HSE06 ΔSCF gives an O atom (bonded to 3 Ga at 1.86 to 1.87 Å; 2.9 Å from the defect's centre; 3.3 Å into the amorphous InGa3Zn2O8 from the interface) at an O vacancy with added F (charge +1; 1.1 Å into the amorphous InGa3Zn2O8 from the interface) in a stack of amorphous HfO2 on amorphous InGa3Zn2O8 (remark: atoms' shifts narrowly missed their lab check; one small model of the interface; includes a wider rearrangement of the stack) an O 1s BE shift (reference: mean peak position inside the amorphous InGa3Zn2O8, defect absent) of 0.82 eV.

HSE06 on r2SCAN+rVV10 geometries gives ZrO2 + 12.5 at.% La (cation basis), orthorhombic Pbca, antipolar, with 3.12% of O sites empty to balance the dopant charge (clamped to the polar phase's (111) plane at 0% biaxial strain, in its own lowest orientation, one quasi-random Zr28La4O62 cell) (remark: not checked against measurements; the polar phase is strongly distorted) a relative energy (polar Pca2_1 film = 0) of 6.2 meV per formula unit.

ωB97M-V/C-PCM//B3LYP-D4 predicts that the oxalic-acid wet-etch step that breaks the Zn-O bond of Zn(OH)(H2O)2-OSn(OH)3 in water (cluster model of an IGZO- or ITO-type oxide of In, Ga, Zn or Sn) (3 further explicit waters, etchant at 1 mol/L, a path on which the metal first binds the new group) (remark: this method missed its lab check; includes the metal's uptake of water; the metal may hold too few waters; forms with a further bridge, which can be much lower, were left out) has a ΔG(separated reactants → reactant complex) at 25 °C of -130.3 kJ/mol, an activation free energy from the separated reactants to the first transition state (Zn–O bond formation) at 25 °C of -130.3 kJ/mol, a Gibbs energy of the Zn–O bond-forming transition state (TS2) at 25 °C measured from the reactants at infinite separation of -146.2 kJ/mol, a relative Gibbs energy ΔG of INT2 (bond uncleaved, incoming non-water group bound to the metal, 25 °C, separated reactants as zero) of -149.2 kJ/mol and a ΔG(TS3, Zn–O cleavage) vs. separated reactants at 25 °C of -141.6 kJ/mol.

RPBE predicts that an In monomer on Al(100) (remark: the same calculation in r2SCAN+rVV10 missed its lab check on metal adatoms) has an adatom binding energy relative to the free atom (negative = bound) of -2.188 eV.